Calculated properties

PbSe (100) with an AlF3 (01-12) overlayer by r2SCAN+rVV10 -> work of separation 0.22 J/m², shortest distance across 2.87 Å, interface dipole -0.19 eV
Cmc21 BaZnF4(010) on Fddd Ag2SO4(011) by r2SCAN+rVV10 -> work of separation 0.64 J/m², shortest distance across 2.39 Å, interface dipole -0.43 eV
Fm-3m YN(100) on I4/mmm BaO2(001) by r2SCAN+rVV10 -> work of separation 0.54 J/m², shortest distance across 2.82 Å, interface dipole 0.47 eV
R-3m BaSiF6(11-20) on Fm-3m MnO(100) by r2SCAN+rVV10 -> work of separation 0.39 J/m², shortest distance across 2.34 Å, interface dipole 0.00 eV
RuAl(110) on TaSi2(0001) (C40 structure) by r2SCAN+rVV10 (remark: this method failed its lab check) -> work of separation 4.83 J/m², work of adhesion (at most twice the metal's surface energy) 4.83 J/m², contact angle 38 degrees
CeO2 (111) with an Al5C3N (0001) overlayer by r2SCAN+rVV10 -> work of separation 1.05 J/m², shortest distance across 1.90 Å, interface dipole -0.15 eV
Ti-terminated Ti2SnC (0001)/Na (110) interface by r2SCAN+rVV10 -> work of separation 1.38 J/m², work of adhesion (at most twice the metal's surface energy) 0.53 J/m², contact angle 0 degrees, spacing 2.90 Å
W2C (111) with a TaSb2 (001) overlayer by r2SCAN+rVV10 -> work of separation 3.92 J/m², shortest distance across 2.13 Å, contact potential -0.64 eV
Fm-3m TiC(100) on P-4m2 Si3Ge(112) [diamond structure (110)] by r2SCAN+rVV10 (remark: this method failed a lab check: work of separation) -> work of separation 2.27 J/m²
ScPd3 (100) with a Ti2AlN (0001) overlayer by r2SCAN+rVV10 -> work of separation 4.69 J/m², shortest distance across 2.37 Å, contact potential 0.15 eV
Bi4Se3 (0001) with a TbZn (111) overlayer by r2SCAN+rVV10 -> work of separation 2.86 J/m², shortest distance across 2.48 Å, contact potential -2.48 eV
AlP (110) with a Sb2Te3 (0001) overlayer by r2SCAN+rVV10 -> work of separation 0.34 J/m², shortest distance across 2.93 Å, interface dipole -0.61 eV
Nb2O5 (001) with a Pt2Si (100) overlayer by r2SCAN+rVV10 (remark: this method failed a lab check: work of separation) -> work of separation 0.64 J/m²
SnO (001)/Pd (001) interface by r2SCAN+rVV10 (remark: this method failed its lab check) -> work of separation 2.30 J/m², work of adhesion (at most twice the metal's surface energy) 2.30 J/m², contact angle 84 degrees
HfSe3 (001) with a Ta6S (10-1) overlayer by r2SCAN+rVV10 (remark: this method failed a lab check: work of separation) -> work of separation 2.50 J/m²
triclinic HfZrO4 (001) [baddeleyite (001)] with a SrH2 (100) overlayer by r2SCAN+rVV10 -> work of separation 2.10 J/m², shortest distance across 1.95 Å, interface dipole -1.09 eV